Simulation summary

gas-phase dissociation TaCl4(Me-amd)⁺ → TaCl3(Me-amd)⁺ + Cl, Me-amd: N,N'-dimethylacetamidinato; ωB97M-V//ωB97X-D3(BJ) (remark: not checked against measurements); fragmentation energy at 0 K: 1.59 eV
gas-phase dissociation GeMe3(NiPr2)⁺ → GeMe2(NiPr2) + CH3⁺; ωB97M-V//ωB97X-D3(BJ) (remark: not checked against measurements); fragmentation energy at 0 K: 6.06 eV
the gas-phase dissociation BCl2(NiPr2)⁺ → BCl(NiPr2)⁺ + Cl; ωB97M-V//ωB97X-D3(BJ) (remark: not checked against measurements); fragmentation energy at 0 K: 2.36 eV
gas-phase dissociation TiCl3(dmp)⁻ → TiCl3⁻ + dmp, dmp: 3-dimethylaminopropyl; ωB97M-V//ωB97X-D3(BJ) (remark: not checked against measurements); fragmentation energy at 0 K: 2.69 eV
gas-phase dissociation La(OH)(OEt)2⁺ → La(OEt)2 + OH⁺; ωB97M-V//ωB97X-D3(BJ) (remark: not checked against measurements); fragmentation energy at 0 K: 10.02 eV
gas-phase dissociation Zr(NMe2)3(SMe)⁺ → Zr(NMe2)2(SMe)⁺ + NMe2; ωB97M-V//ωB97X-D3(BJ) (remark: not checked against measurements); fragmentation energy at 0 K: 2.28 eV
gas-phase dissociation Ru(vtms)(CO)4⁻ → Ru(CO)4⁻ + SiMe3(vinyl), vtms: vinyltrimethylsilane; ωB97M-V//ωB97X-D3(BJ) (remark: not checked against measurements); fragmentation energy at 0 K: 0.23 eV
gas-phase dissociation TaCl4(dmae)⁺ → TaCl4 + dmae⁺ (rearranged), dmae: 2-dimethylaminoethoxo; ωB97M-V//ωB97X-D3(BJ) (remark: not checked against measurements); fragmentation energy at 0 K: 0.22 eV
gas-phase dissociation Nb(O)H(OiPr)2⁺ (rearranged) → Nb(O)H(OiPr)⁺ (rearranged) + OiPr; ωB97M-V//ωB97X-D3(BJ) (remark: not checked against measurements; a ground state's spin is unsure); fragmentation energy at 0 K: 5.19 eV
gas-phase dissociation MoCl5(hmds)⁻ → MoCl4(hmds) + Cl⁻, hmds: bis(trimethylsilyl)amido; ωB97M-V//ωB97X-D3(BJ) (remark: not checked against measurements; far from the other functionals); fragmentation energy at 0 K: 1.44 eV
gas-phase dissociation ScCl2(OtBu)⁺ → ScCl(OtBu) + Cl⁺; ωB97M-V//ωB97X-D3(BJ) (remark: not checked against measurements); fragmentation energy at 0 K: 8.66 eV
gas-phase dissociation WCl5(NEt2)⁻ → WCl4(NEt2) + Cl⁻; ωB97M-V//ωB97X-D3(BJ) (remark: not checked against measurements; far from the other functionals); fragmentation energy at 0 K: 2.26 eV
gas-phase dissociation MnCp(CO)(SMe2)⁺ → MnCp(CO) + Me2S⁺; ωB97M-V//ωB97X-D3(BJ) (remark: not checked against measurements; a ground state's spin is unsure); fragmentation energy at 0 K: 3.77 eV
gas-phase dissociation Co(NH2)(iPr-amd)⁻ → Co(iPr-amd)⁻ + NH2, iPr-amd: N,N'-diisopropylacetamidinato; ωB97M-V//ωB97X-D3(BJ) (remark: not checked against measurements; a ground state's spin is unsure); fragmentation energy at 0 K: 3.69 eV
gas-phase dissociation Pd(MeCp)(allyl)⁺ → Pd(MeCp) + allyl⁺; ωB97M-V//ωB97X-D3(BJ) (remark: not checked against measurements; far from the other functionals); fragmentation energy at 0 K: 4.14 eV
gas-phase dissociation Zr(OMe)4(NHMe2)⁺ (in loosely held pieces) → Zr(OMe)4 + HNMe2⁺; ωB97M-V//ωB97X-D3(BJ) (remark: not checked against measurements; DFT may falsely share the charge between the ion's pieces); fragmentation energy at 0 K: 1.13 eV
gas-phase dissociation LaCp2Br⁻ → LaCpBr⁻ + Cp; ωB97M-V//ωB97X-D3(BJ) (remark: not checked against measurements; spin-contaminated); fragmentation energy at 0 K: 4.35 eV
gas-phase dissociation ZrF2(NMe2)⁺ → ZrF2 + NMe2⁺ (rearranged); ωB97M-V//ωB97X-D3(BJ) (remark: not checked against measurements; a ground state's spin is unsure); fragmentation energy at 0 K: 3.21 eV
gas-phase dissociation CoCp(CO)(CNMe)⁺ → CoCp(CO)⁺ + CNMe, CNMe: methyl isocyanide; ωB97M-V//ωB97X-D3(BJ) (remark: not checked against measurements; the double hybrid and the other functionals disagree; a ground state's spin is unsure); fragmentation energy at 0 K: 2.44 eV
gas-phase dissociation PdF(hfac)⁺ → Pd(hfac) + F⁺, hfac: hexafluoroacetylacetonato; ωB97M-V//ωB97X-D3(BJ) (remark: not checked against measurements); fragmentation energy at 0 K: 10.65 eV
gas-phase dissociation YCl2(NiPr2)⁻ (rearranged) → YCl2 + NiPr2⁻; ωB97M-V//ωB97X-D3(BJ) (remark: not checked against measurements); fragmentation energy at 0 K: 4.02 eV
gas-phase dissociation P(SMe)3⁺ → P(SMe)2⁺ + SMe; ωB97M-V//ωB97X-D3(BJ) (remark: not checked against measurements); fragmentation energy at 0 K: 1.50 eV
gas-phase dissociation La(NEtMe)2(OH)⁺ → La(NEtMe)2⁺ (rearranged) + OH; ωB97M-V//ωB97X-D3(BJ) (remark: not checked against measurements); fragmentation energy at 0 K: 3.30 eV
gas-phase dissociation IrCp(NCMe)⁺ (rearranged) → Ir(NCMe) + Cp⁺, NCMe: acetonitrile; ωB97M-V//ωB97X-D3(BJ) (remark: not checked against measurements); fragmentation energy at 0 K: 6.21 eV
gas-phase dissociation InCl2(hmds)⁺ → InCl2⁺ + hmds, hmds: bis(trimethylsilyl)amido; ωB97M-V//ωB97X-D3(BJ) (remark: not checked against measurements); fragmentation energy at 0 K: 3.13 eV
gas-phase dissociation AlMe2(NMe2)⁺ → AlMe2 + NMe2⁺ (rearranged); ωB97M-V//ωB97X-D3(BJ) (remark: not checked against measurements); fragmentation energy at 0 K: 2.20 eV